HSE06 on r²SCAN geometries run on Ti-doped β-Ga2O3 (C2/m, 4.17% of Ga sites substituted, 1.6×10²¹ cm⁻³), dopants: neutral and periodic, site neighbors: 6 O, lattice: undoped r2SCAN, site symmetry: m, SOC: off (remark: not checked against measurements) finished: band velocity relative to the undoped band's (corrected for the array's band folding, conduction band, at the level that one electron per dopant would reach) = 0.98, spectral weight kept by the unfolded band (conduction band, at the level that one electron per dopant would reach) = 97 %, share of the band on Ti (conduction band, at the level that one electron per dopant would reach) = 0.8 %, share of the band on the replaced atom before doping (conduction band, at the level that one electron per dopant would reach) = 2.1 %
HSE06 run on α-germanium, substitutional hydrogen, net charge -3, off-centre H in the optimised geometry, akin to an interstitial with an adjacent vacancy (remark: rough, as its electronic state depends on the k-points; rough, as an atom is too loosely held to be harmonic) finished: stretching force constant between H and Ge (the nearest Ge among the neighbors of H and of its starting site) = 14.4 eV/Å², stretching force constant between H and Ge (the 2nd to 4th nearest Ge among the neighbors of H and of its starting site) = 0.2 eV/Å², stretching force constant between H and Ge (the 5th to 7th nearest Ge among the neighbors of H and of its starting site) = 0.3 eV/Å²
r²SCAN with semicore states run on melt-quenched amorphous InGaZnO4 (quench rate 3 K/ps), O atom (bonded to 1 In, 1 Ga and 1 Zn at 1.84 to 2.13 Å), quenched sample no. 4, free of defects (remark: such values missed their lab check; a learned potential made the glass; the sign means little, as η is near 1) finished: quadrupole coupling C_Q of ¹⁷O = -4.37 MHz
ωB97M-V//ωB97X-D3(BJ) run on gaseous ZnEt(NMe3), name: ethyl(trimethylamine)zinc (remark: not checked against measurements) finished: adiabatic ionization energy = 4.63 eV
r²SCAN ΔSCF on r²SCAN+rVV10 geometries run on pristine β-Ga2O3(010), surface O atom (bonded to H and 2 Ga; 0.2 Å below the adsorbate-free surface's top heavy atom) beside reacted acetylacetone (enol) (split into C5H7O2 (on Ga) and H (on O)), surface concentration Γ = 0.73 nm⁻² (remark: its lab check passed, but had no case like this; the surface is metastable, as it has a lower form; other products may be lower) finished: core-level O 1s binding energy (from the vacuum level of the adsorbate-free surface, calibrated to one measured line) = 538.01 eV, core-level O 1s binding-energy shift (relative to the substrate's own line) = 1.66 eV, initial-state part of the O 1s shift (relative to the substrate's own line) = 0.86 eV, final-state (screening) part of the O 1s shift (relative to the substrate's own line) = 0.80 eV
LAK on r²SCAN geometries run on amorphous In-Ga-Zn-O (In:Ga:Zn = 2:1:1), Ga atom (bonded to 4 O at 1.82 to 1.89 Å), quenched sample no. 3, free of defects (remark: such values missed their lab check; a learned potential made the glass) finished: quadrupole coupling C_Q of ⁷¹Ga = 8.2 MHz
CCSD(T)//ωB97X-D3(BJ) run on gaseous SnMe3I, name: iodotrimethyltin (remark: not checked against measurements; probably a little low, as the bonds to iodine come out too short) finished: anion vertical detachment energy = 1.85 eV
r²SCAN-D4//ωB97X-D3(BJ) run on dissociative electron ionisation of an isolated BeF molecule into Be⁺, neutral F and 2 outgoing electrons (remark: not checked against measurements) finished: thermochemical threshold energy at 0 K = 14.90 eV
r²SCAN run on amorphous In-Ga-Zn-O (In:Ga:Zn = 2:2:1), Ga atom (bonded to 4 O; 2.99 Å from the defect) at interstitial H (charge -1; as a hydroxyl; nearest metals Zn at 2.5 Å, Ga at 2.5 Å, In at 2.7 Å, Ga at 2.8 Å and Ga at 2.8 Å) (remark: not checked against measurements; a learned potential made the glass; metals trap two of the electrons, and in HSE06 such forms are almost never as stable as charge +1; without the cell's charged background, about 0.2 eV higher per unit of positive charge; with the core hole its sign may differ) finished: initial-state Ga 1s binding-energy shift (relative to its element's mean in the defect-free film) = -0.35 eV, initial-state Ga 1s binding-energy shift (relative to the same atom without the defect) = 0.03 eV
r²SCAN on HSE06 geometries run on diamond cubic Si (Fd-3m), Zn on Si's site next to interstitial F, charge 0, spin 1/2, about Cs symmetry, nucleus: Si with 4 Si at 2.36 Å, 3.7 Å from the atom with the most spin, mean of 2 alike (remark: the isotropic part lacks core polarization) finished: isotropic ²⁹Si hyperfine coupling a = -15.3 MHz, axial ²⁹Si hyperfine coupling b (A∥ = a + 2b) = -3.77 MHz
r²SCAN+rVV10//rev-vdW-DF2 run on reaction Co(cyclo[CCHCHCHCH])(CO)2* → Co(CO)2* + cyclo[CCHCHCHCH]* on Co/Si-terminated CoSi(100) (remark: this method puts whole depositions too far uphill; the energy of spin polarization is rev-vdW-DF2's; the slab's lower magnetic state isn't used) finished: reaction energy (each species adsorbed separately) = 0.19 eV
transition-state theory on r²SCAN+rVV10 run on clean TiN(100), reaction [C4H10O3P]* + Ru(PhEt)(Et-chd) → [C4H10O3P]Ru(PhEt)* + Et-chd (Ru(PhEt)(Et-chd) = (1-ethyl-1,4-cyclohexadiene)(ethylbenzene)ruthenium) at a full inhibitor layer of butylphosphonic acid (bound by BuPO3H2 → PC4H10O3* + ½ H2; 5.6 per nm²), in-plane cell area 1.78 nm², pressure of the gas 10 Pa (remark: not checked against measurements; from a constrained structure, not a true saddle; its electronic state is in doubt; with estimated vibrations) finished: Arrhenius activation energy of the reaction from the adsorbed state (250 °C) = 8.89 eV, log10 of the prefactor of the reaction from the adsorbed state in s⁻¹ (250 °C) = 13.9, log10 of the rate constant of the reaction from the adsorbed state in s⁻¹ (250 °C) = -71.7
optB88-vdW//rev-vdW-DF2 run on the reaction N2H4* → NH2NH* + H* on Rh(111) precovered with 4.0 Cl per nm², 1.01 nm² cell (remark: the same calculation in rev-vdW-DF2 missed its lab check on clean surfaces' barriers; any barrier to entering the layer is left out) finished: energy of the transition state relative to the gas-phase reactant = -0.54 eV
r²SCAN run on titanium-doped ZrO2 in the polar Pca2_1 phase, Ti on 6.25% of cation sites, (001) thin film, -2% epitaxial strain, one Zr30Ti2O64 SQS supercell, lowest unconstrained path found for ferroelectric switching of 32 f.u. (remark: not checked against measurements; the path passes a structure below both polar states) finished: switching barrier = 27.9 meV per formula unit
optB88-vdW//r²SCAN+rVV10 run on bare Mo(110) slab, reaction Mo(NMe2)4 → Mo(NMe2)3* + NMe2* (Mo(NMe2)4 = tetrakis(dimethylamido)molybdenum) at a full inhibitor layer of aniline (bound by aniline → C6H6N* + ½ H2; 2.6 per nm²), less one molecule per cell,, slab cell with a surface area of 1.54 nm² (remark: not checked against measurements) finished: reaction energy (from the separated reactants to the adsorbed products) = -0.58 eV
ωB97X-D3(BJ) run on gaseous B(SiH3)2⁻, triplet, anion of: bis(silyl)boron finished: B-Si distance (center to ligand) = 1.915 Å, Si-B-Si angle = 179 degrees